Simulation summary

transition-state theory on CCSD(T)//PBE0-D3(BJ) run on gas-phase reaction TaF4(NiPr2) → TaHF4 + iPrN=CMe2 (remark: not checked against measurements; the saddle lies below the separated products) finished: base-10 logarithm of the high-pressure limiting rate constant (in s⁻¹) at 200 °C = -6.5, base-10 logarithm of the high-pressure limiting rate constant (in s⁻¹) at 300 °C = -3.0, base-10 logarithm of the high-pressure limiting rate constant (in s⁻¹) at 400 °C = -0.6
ωB97M-V/SMD//B3LYP-D4 run on intermediate in the aqueous cleavage of the Ga-O bond of Ga(OH)2(H2O)-OIn(OH)2(H2O) (a cluster model of an oxide of In, Ga, Zn or Sn, such as IGZO or ITO) by HCl, 3 further explicit waters, etchant at 1 mol/L, its parts already together, a path on which the metal first binds the new group; at this point: with the bond whole and a new group other than water on the metal finished: Wiberg bond order between the central Ga and the leaving O = 0.54, IAO net charge q(Ga) of the central atom = 1.23 e, intrinsic atomic orbital (IAO) charge of the departing oxygen = -0.87 e, Ga-Cl WBO (newly formed bond) = 0.81
r²SCAN with spin–orbit coupling run on C15 Laves phase Pt2Ba, crystal structure from r2SCAN finished: ρλ at constant λ = 20.4 ×10⁻¹⁶ Ω m²
r²SCAN with semicore states run on InGaZnO4 in the amorphous state, O atom (bonded to 1 In, 1 Ga and 1 Zn at 1.85 to 2.10 Å), pristine structure from quench run 2 (remark: such values missed their lab check; a learned potential made the glass) finished: NQCC C_Q for ¹⁷O = 4.87 MHz
r²SCAN+rVV10 run on α-cristobalite SiO2(101) with 4.9 single silanols per nm², etch step (*O)2SiF2 + H2O(g) + H2O(g) → (*O)SiF2(OH) + *OH + H2O(g) (H2O breaking the Si-O back bond, with a second H2O as the proton's relay; once the site has reacted with 1 HF), 1.63 nm² cell finished: slab HOMO energy vs. vacuum before the reaction step = -8.20 eV, E_LUMO (slab, before reaction, vs. vacuum) = -1.59 eV, highest occupied energy level of the slab relative to vacuum after the reaction step and removal of any gaseous product = -8.04 eV, position of the slab's lowest empty electronic level after the step and loss of any gaseous product (vacuum level set to zero) = -1.46 eV
ωB97X-D3(BJ) run on saddle point for the gas-phase Ni(CH2CHCH2)2 + SiH4 → Ni(CH2CHCH2)(SiH3) + CH3CHCH2 silylation reaction, singlet PES finished: d(H–C) of the forming bond = 1.76 Å, Mayer bond order of the forming H-C bond = 0.29
r²SCAN with HSE06 band edges run on wurtzite gallium nitride [P6_3mc], lithium interstitial (Li_i), chemical potentials referenced to the elemental phases (remark: a lower state may be missing; not checked against measurements) finished: defect formation enthalpy with the Fermi energy at midgap = 0.25 eV, thermodynamically stable charge state at E_F = E_VBM + E_g/2 = 1 e
r²SCAN-D4//ωB97X-D3(BJ) run on splitting of a free NCl3 molecule into neutral NCl2 and Cl fragments (remark: not checked against measurements) finished: dissociation energy at 0 K = 1.29 eV
PBEsol ΔSCF on HSE06 geometries run on nitrided SiO2/4H-SiC (polar faces), O atom (bonded to 2 Si at 1.64 to 1.67 Å with an angle of 122°; 4.5 Å from the defect's centre; 0.9 Å into the amorphous SiO2 from the interface at the Si face (0001) of 4H-SiC) at an O vacancy (charge 0; 3.0 Å into the amorphous SiO2 from the interface at the Si face (0001) of 4H-SiC) in a stack (remark: atoms' shifts narrowly missed their lab check; one small model of the interface) finished: core-level shift (CLS) of O 1s from its mean binding energy inside the pristine (defect-free) amorphous SiO2 = -0.70 eV, O 1s initial-state shift with respect to the average binding energy in the interior of the amorphous SiO2 without the defect = 0.10 eV, final-state shift ΔE_FS(O 1s) vs. the mean line inside a-SiO2 without the defect = -0.80 eV
ωB97M-V//ωB97X-D3(BJ) run on gas-phase dissociative electron attachment e⁻ + TiCp(OMe) → TiCp + OCH3⁻ (remark: not checked against measurements; a ground state's spin is unsure) finished: thermodynamic energy threshold E_thr at 0 K = 3.52 eV
r2SCAN run on Al at the symmetric tilt GB in hcp Ru with boundary plane (11-21) and tilt axis [1-100], solute coverage of 1.19 nm⁻² (remark: this method missed its lab check) finished: most negative segregation energy among the sites, from the most stable site in bulk Ru (negative = attractive) = -0.57 eV
LAK on r²SCAN geometries run on a-InGaZnO (In:Ga:Zn = 1:1:4), Ga atom (bonded to 4 O; 3.81 Å from the defect) at an O vacancy (charge 0; the missing O was bonded to 1 In, 1 Ga and 2 Zn; nearest metals Ga at 1.6 Å, Zn at 1.7 Å, In at 2.4 Å, Zn at 2.6 Å and Zn at 3.3 Å) (remark: such values missed their lab check; a learned potential made the glass) finished: NQCC C_Q for Ga-71 = 9.7 MHz
scalar-relativistic r²SCAN run on isolated C⁰–W⁰ atom pair, spin-polarized (unrestricted), lowest state found finished: ⟨S²⟩ at 0.2 Å = 0.00, ⟨S²⟩ at 0.25 Å = 0.00, ⟨S²⟩ at 0.3 Å = 0.00, ⟨S²⟩ at 0.35 Å = 0.00, ⟨S²⟩ at 0.4 Å = 0.00, ⟨S²⟩ at 0.45 Å = 0.00
transition-state theory on rev-vdW-DF2//r²SCAN+rVV10 run on clean Pt(111) surface, reaction MoCl5 → MoCl4* + Cl*, surface cell area 1.07 nm², p = 10 Pa (remark: this method missed its lab check on sticking probabilities; its electronic state is in doubt) finished: log k_b (base 10, backward reaction, s⁻¹) at 250 °C = 10.4
r2SCAN run on vacant O site near the boundary between non-crystalline Al2O3 and non-crystalline In3GaZn2O8, 1.4 Å into the amorphous Al2O3 from interface 2, total charge 0, reaction: the O vacancy + H2 → 2 H on its cations (remark: one path at one site in one model; the reactants have a lower arrangement; not checked against measurements) finished: forward activation energy = 0.68 eV, reaction energy (negative = exothermic) = -1.62 eV
HSE06 ΔSCF on r²SCAN geometries run on a-InGaZnO (In:Ga:Zn = 4:1:1), O atom (neighbours Zn at 1.93 Å (which has 4 O), Zn at 1.94 Å (4 O), In at 2.08 Å (5 O), In at 2.37 Å (6 O)), pristine structure from quench run 1 (remark: not checked against measurements; a learned potential made the glass) finished: ΔBE(O 1s) relative to the O mean in the defect-free film = 0.17 eV
r²SCAN+rVV10 run on amorphous Al3O3N, reaction Al-N + H2O → Al-OH + H-N of one molecule with one Al-N bond, at one 1.88 Å bond picked for a low product, with the attacked Al bonded to 4 O and 1 N, and the leaving N to 4 Al at angles of 89°, 109° and 110° to the bond (remark: a learned potential made the glass) finished: theoretical Γ-point band gap of the cell before the molecule is introduced = 3.76 eV
r²SCAN+rVV10 with HSE06 band edges run on zinc-blende indium phosphide [F-43m], rhodium substituting for indium (Rh_In) (remark: a charge may not be stable) finished: highest thermodynamically stable charge state = 2 e
ωB97M-V//ωB97X-D3(BJ) run on gaseous IrS, name: iridium monosulfide finished: Ir 6s weight in the hole orbital created by vertical ionization = 49 %, Ir 5d weight in the hole orbital created by vertical ionization = 41 %, S 3p weight in the hole orbital created by vertical ionization = 10 %, root-mean-square radius of the orbital emptied on vertical ionisation = 1.5 Å
DD-r²SCAN run on β-silicon nitride, hydrogen interstitial complexed with antisite silicon on the nitrogen sublattice (H_i–Si_N), ground-state structure at each charge state q (remark: the pair may not be bound; its two charges lie on unlike sites or axes; not checked against measurements) finished: (0/2+) thermodynamic transition level above the valence band edge = 2.25 eV, pressure coefficient of the (+2/0) transition level relative to the valence band maximum = -8 meV/GPa, d(E_C − E_T)/dp, +2/0 level = 22 meV/GPa
HSE06 run on defect complex of an oxygen vacancy and an added sulfur atom near the a-HfO2/a-InGaZnO4 heterointerface, 0.8 Å into the a-InGaZnO4 from interface 1 (remark: one site in one model) finished: net spin polarization N↑ − N↓ in charge state 0 = 0.00 Bohr magnetons, minimum bond length at the S atom (S–Ga bond), charge state 0 = 2.237 Å, IAO partial charge on S (charge state 0) = -0.59 e
RPBE ΔSCF on r²SCAN+rVV10 geometries run on bare CoSi2(111), ending in a Si-Co-Si trilayer, C atom (in C8H21N2Si; bonded to 2 H, N and C; one of 4 alike) of reacted SiH2(NEt2)2 (split into C8H21N2Si (on Co and Si) and H (on Co)), coverage 0.91 per nm² (remark: its lab check passed, but had no case like this; other products may be lower) finished: C 1s core-electron binding energy (CEBE) from E_F on a scale anchored to one measured line = 285.95 eV
optB88-vdW//rev-vdW-DF2 run on splitting of surface-bound H2O into adsorbed OH and one hydrogen adatom on the aluminum-terminated (100) face of RuAl precovered with 20.5 oxygen atoms per square nanometer, A = 1.07 nm² (remark: the same calculation in rev-vdW-DF2 missed its lab check on clean surfaces' barriers; the surface itself rearranges; the layer has a lower arrangement that the search missed; the barrier may be too high, as the path starts above the reactants' lowest state; the layer rearranges into a higher form than its reference, and a lower one may exist; may include a further rebuilding of the surface) finished: intrinsic activation energy of the surface step, from the adsorbed reactant = 2.06 eV
ωB97M-V//ωB97X-D3(BJ) run on gaseous AlMe2(SH), name: dimethyl(sulfanyl)aluminium (remark: not checked against measurements) finished: vertical ionization potential = 9.81 eV, ionization energy (adiabatic) = 9.21 eV, adiabatic EA = 0.07 eV, E(neutral) − E(anion) at the anion's equilibrium geometry = 0.94 eV